Computed values

FeB2 [Pmmn] by r²SCAN => average Bader volume of Fe 8.9 Å^3, average Bader volume of B 7.0 Å^3